LDA predicts that TiClF [P63/mmc] has a net moment of 0.25 μB per atom.
PBE+D3(BJ) gives a neutral Hf vacancy (site 1 of 2) in Hf3ZrSe8 [P-3m1] (36-atom cell) a mean outward shift of the defect site's first shell of neighbours of -0.129 Å and a largest shift of a host atom of 0.145 Å.
PET-MAD-S 1.6 (machine-learned potential) predicts that ordered Hg₀.₇₅Mg₀.₁₂₅Zn₀.₁₂₅S₀.₇₅Se₀.₂₅ [Cm] has an energy of formation of -0.48 eV per atom.
PET-OMat-S (machine-learned potential) gives the neutral Si(Ge) defect in GeSi₂N₄ [I4̄2d] (28-atom cell, chemical potentials of the pure elements) a defect formation energy of -2.25 eV.
PBE+D3(BJ) gives a two-dimensional crystal of α-bismuth selenide (number of layers: 2) an electron affinity of 5.08 eV.
r2SCAN predicts that the Bi(Ta) defect in MoW₂TaN₄ [P3̄m1] (1/4 substitution) has a lattice constant a of 2.889 Å, a lattice constant c of 11.75 Å, a mean distance from the doped site to its 6 nearest neighbours of 2.501 Å and a change in volume per atom of 3.532 %.
HSE06 predicts that MoTiSrBa₂O₈ [R3m] has a computed band gap of 4.25 eV.
PET-MAD-S 1.6 (machine-learned potential) predicts that a neutral In vacancy (site 3 of 6) in In2PAs [P1] (24-atom cell, from the pure elements) has a defect formation energy of 4.03 eV.
LDA gives a two-dimensional crystal of arsenic telluride (As₂Te₃) [C2/m] (number of layers: 2) an ionization potential of 4.98 eV.
r2SCAN gives the (112̄0) surface of wurtzite aluminum antimonide (4.4 Å thick layer) an ionization potential of 5.55 eV. Experiment gives AlSb (F-43m) an ionisation energy of 5.2 eV.
PBEsol predicts that the (010) surface of W₃Ti [Cmmm] (9.0 Å thick layer) (remark: doubtful) has a density of states within about 0.2 eV of the Fermi level of 0.964 states/eV per atom.
PBE gives ordered In₀.₅Ga₀.₅P₀.₅As₀.₅ [C222] ((110) biaxial strain ε∥ = -2.4%, ordered-cell indexing) a lattice constant a of 5.696 Å, a lattice constant b of 5.969 Å and a lattice constant c of 11.46 Å.
HSE06 gives ordered Al₄.₅In₁.₅S₇ [Pm] a computed band gap of 0.00 eV.
PBEsol gives the neutral V(Ta) defect in WTaN₂ [Pmm2] (cell size N_atoms = 32) a density of states within about 0.4 eV of the Fermi level of 0.265 states/eV per atom.
PBE+D3(BJ) predicts that a two-dimensional crystal of germanium phosphide (GeP) [C2/m] (number of layers: 2) (remark: doubtful: the k-mesh, or the interpolation on it, may be too coarse) has a mean electron mass of 0.31 electron masses.
RPBE predicts that a (111) film of NiCu2 (about 13 Å thick, with Pt for the outermost Cu) has a net moment of 0.20 μB per atom.
AM05 predicts that ullmannite-type PdSbSe has a density of states within about 0.4 eV of the Fermi level of 0.395 states/eV per atom.
HSE06 predicts that ordered Hf₀.₂₅Ti₀.₇₅O₂ [P2] has a computed widest gap near the Fermi level of 4.203 eV and a computed gap between filled and empty levels of 4.203 eV.
PBEsol gives B substituting for C (next to 3 Mo and 3 Ti) in TiMo3Al2C2 [P3m1] (1 in 8) a substitution energy of 0.54 eV.
PBEsol gives the (101̄0) surface of CrVSe₂ [P3̄m1] (6.3 Å thick layer) (remark: not the ground state) a net moment of 0.94 μB per atom.
PBEsol gives Cd substituting for Al (site 1 of 2) in ScAlN2 [P-3m1] (1 in 12) a substitution energy of 5.70 eV.
r2SCAN predicts that the neutral V(Te) defect (site 4 of 4) in a sheet of ordered Sn₀.₅Ge₀.₅Bi₂Se₂Te₂ (cell size N_atoms = 28) (remark: doubtful) has a work function of 5.06 eV.
LAK gives ordered Ba₀.₅Sr₀.₅Hf₀.₅Ti₀.₅O₃ [Pmmm] (remark: doubtful: it includes the strain energy of another functional's geometry) an energy of formation of -3.60 eV per atom.
MACE-MPA-0 (machine-learned potential) gives AgPS₃ [C2/m] an energy of formation of -0.18 eV per atom.